Simulation summary

InGaZnO4 (amorphous, initially bare) after HBr adsorption to a surface coverage of 6.0 per square nanometer, periodic surface cell, 1.16 nm² in area
functional: r2SCAN+rVV10
remark: a rebuilt layer, which a real surface needn't reach; from a provisional projection; one patch of a glass that a learned potential made
average ICOHP of the Br-Ga bonds for added Br coordinated to 1 Ga: -6.55 eV
average Br–Ga ICOBI of added Br atoms coordinated to 1 Ga: 0.91

OH/H2O-terminated GaN(0001) (3:1, one ligand on every top Ga) after OH-to-Br exchange at 5.7 sites/nm², periodic surface cell, 1.05 nm² in area
functional: r2SCAN+rVV10
remark: a rebuilt layer, which a real surface needn't reach; from a provisional projection; the polar slab has an unscreened field; the starting surface has a lower form
average ICOHP of the Br-Ga bonds for added Br coordinated to 1 Ga: -6.23 eV
average Br–Ga ICOBI of added Br atoms coordinated to 1 Ga: 0.87